Simulation summary

DFT-r2SCAN gives substitutional erbium on the tungsten site (ErW) in wolframite-type MgWO4 (1 of 4 replaced) a net spin moment of the cell of 6 μB and a largest spin moment on one atom of 3.150 μB.
DFT-HSE06 predicts that a (010) slab of Sc2NiAs (film thickness ~9 Å, plane indexed on the ordered lattice, Au replacing the outermost Ni atoms) has a theoretical band gap of 0.0 eV.
DFT-PBEsol predicts that a (100) slab of CoSe2 (~9 Å thick, outermost Se replaced by Te) has a density of states within about 0.2 eV of the Fermi level of 0.585 states/eV per atom.
DFT-PBEsol gives Co substituting for Mg (site 1 of 2) in Mg3V2O8 (Cmce) (1 in 6) a theoretical gap between filled and empty levels of 0.115 eV.